DFT results

## monoclinic Zn2Al5 in C2/m, monoclinic, biaxial ε∥ = -1.5%, (001) plane
r2SCAN results
remark: doubtful
strain-induced change in total energy: 2.424 meV/atom

## cubic Ni4TiSiO8 in F-43m, cubic, under uniaxial strain of +0.8% in the [001] direction
SevenNet-l3i5 (machine-learned potential) results
strain-induced change in total energy: 0.342 meV/atom
uniaxial normal stress (compression negative): 1.348 GPa

## Ba2LaTaO6 in R-3, at 4 GPa
PBE results
average volume per atom: 16.0 Å3/atom

## monoclinic Y2Bi2Se3Te3 in Cm, monoclinic, biaxial ε∥ = -1.5%, (100) plane
PBE0@PBE results
theoretical smallest direct gap: 2.119 eV

## trigonal MgBeO2 in P3m1, trigonal, uniaxial [1-100] strain of +1.5%, laterally clamped
PBEsol results
strain-induced change in total energy: 1.155 meV/atom
uniaxial normal stress (compression negative): 2.891 GPa

## monoclinic bismuth disulfide in C2/m, monoclinic, uniaxial [100] strain of +1.6%, laterally clamped
PBE results
remark: doubtful
me*: 0.37 m₀

## trigonal ordered Hg0.5Zn0.5Te in P3m1, trigonal, under uniaxial strain of +1.5% in the [0001] direction
PBE0 results
theoretical band-gap energy: 1.39 eV

## trigonal Mn2NCl in P3m1, trigonal
MS2 results
magnetization M: 0.99 μB per atom